Computed values

r2SCAN on r2SCAN+rVV10 geometries gives an As atom (bonded to 3 H, and to Hf of the surface) of intact adsorbed AsH3 on am-HfO2 with a surface OH concentration of 6.7 per nm² (areal coverage of 0.84 per square nanometer) (remark: one small patch, and a learned potential made the glass) a ground-state partial charge on As from Bader analysis of 0.71 e, an atoms-in-molecules (AIM) charge on As with the core vacancy present and its charge counted of 0.55 e and an adsorbate Bader electron gain in the core-hole state (overstates charge transfer) of 0.17.
r2SCAN+rVV10 predicts that the reaction Si2H6(g) → Si2H5* + H* (dissociative adsorption) at the two atoms of one dimer (bare Si and bare Si) on otherwise Br-covered Si(001)-2×1 (2.36 nm² cell) (remark: not checked against measurements) has a ΔE_ads before reaction (negative if bound) of -0.60 eV and an energy of the product relative to the separated reactants of -2.45 eV.
ωB97M-V//ωB97X-D3(BJ) gives dissociative electron attachment to gas-phase AsH2(vinyl) yielding AsH2⁻ and neutral C2H3 (remark: not checked against measurements) an E_th (thermochemical, 0 K) of 1.84 eV.
rev-vdW-DF2 gives the reaction AlH(CH3)2* + TaI5* → AlH(CH3)2I* + TaI4* on Al-terminated Al3Ta(110) (remark: this method puts whole depositions too far uphill) a reaction energy with each species adsorbed separately of -0.98 eV.
harmonic transition-state theory on optB88-vdW//rev-vdW-DF2 gives the reaction RhF* + H* → Rh* + HF* on Si-terminated MnP-type RhSi(011) (axes b < a < c) (remark: the same calculation in rev-vdW-DF2 missed its lab check on barriers; the saddle is only one stage's, and another may be higher; the barrier may be far too high, as the path may not begin at the reactant's lowest pose; the path may not begin at the reactant's pose; DFT didn't follow the whole path) a base-10 logarithm of the per-site reverse rate constant in s⁻¹ at 300 °C and unit coverages of 10.0.
scalar-relativistic MP2 predicts that an isolated neutral Co–Ta atom pair (for the lowest-energy unrestricted determinant found) (remark: less sure, as one determinant describes the pair poorly; unlike r2SCAN's) has a net number of unpaired electrons at 1.8 Å of 0.00 and a net number of unpaired electrons at 2 Å of 4.
optB86b-vdW gives a 5-layer stack of WS2 in AbA BcB AbA BaB CbC stacking (stacking listed bottom to top, anions in uppercase) (remark: not checked against measurements) a theoretical band-gap energy of 1.1 eV.
rev-vdW-DF2//r2SCAN+rVV10 predicts that the reaction Hf(MeCp)2Me(OMe) → Hf(MeCp)2(OMe)* + Me* (Hf(MeCp)2Me(OMe) = methoxo(methyl)bis(methylcyclopentadienyl)hafnium) at a full inhibitor layer of pyridine (bound by pyridine → C5H4N* + ½ H2; 4.7 per nm²) on clean W(110) surface (lateral cell area: 1.48 nm²) (remark: not checked against measurements; from a constrained structure, not a true saddle) has an energy of the transition state with respect to the separated reactants of 4.25 eV, an E_a from the adsorbed state of 4.85 eV and a shift of the transition-state energy by the inhibitor, inhibited less uninhibited surface, each at its best site of 6.79 eV.